Calculated properties

La6SnPbO4 in Cmmm was studied in DFT-LDA (remark: doubtful: it includes the strain energy of another functional's geometry), where its formation energy referenced to the I4/mmm phases of La3SnO2 and La3PbO2 equals 0.077 meV per atom.